DFT results

We ran transition-state theory on r2SCAN+rVV10 on the reaction O-[C4H12NSi]* + Ru(dmpd)2 → O-Ru(dmpd)* + [C4H12NSi]dmpd (Ru(dmpd)2 = bis(2,4-dimethylpentadienyl)ruthenium) at a full inhibitor layer of bis(dimethylamino)dimethylsilane (bound by SiMe2(NMe2)2 + H* → SiC4H12N* + C2H7N; 2.1 per nm²) on amorphous SiO2 with 4.1 OH per nm² (1.45 nm² cell, gas at 10 Pa) (remark: not checked against measurements; a higher saddle may lie on the way; a spectator ligand has slipped on or left its metal; one patch of a glass that a learned potential made; the slab has a lower form; with estimated vibrations) and found that its log10(net TOF / s⁻¹) at 150 °C, without competing reactions is -47.4, its log10(net TOF / s⁻¹) at 250 °C, without competing reactions is -38.7 and its log10(net TOF / s⁻¹) at 350 °C, without competing reactions is -32.7.
When the reaction OH* + CF3C2H4SH → C3H4F3S* + H2O on amorphous HfO2 with 6.7 OH/nm² (1.19 nm² cell, gas at 10 Pa) is calculated with transition-state theory on rev-vdW-DF2//r2SCAN+rVV10 (remark: this method missed its lab check on sticking probabilities; one patch of a glass that a learned potential made; the product can fall back, so it assumes a further step that takes 1 s; with estimated vibrations), the log10(net TOF / s⁻¹) at 150 °C, without competing reactions is -6.3, the log10(net TOF / s⁻¹) at 250 °C, without competing reactions is -5.1, the log10(net TOF / s⁻¹) at 350 °C, without competing reactions is -3.9 and the log10(net TOF / s⁻¹) at 450 °C, without competing reactions is -3.0.